DFT results

compound  case  functional  remark  saturation coverage, until sites run out or further molecules gain over 0.6 eV less than the first [molecules per nm²]
bare Cu(111)  inhibitor layer of (dimethylamino)dimethyl(octyl)silane (bound by SiMe2(nOct)(NMe2) → SiC12H28N* + ½ H2), 1.48 nm² cell  RPBE//r2SCAN+rVV10  r2SCAN+rVV10 missed its lab check on layers' densities and losses  2.0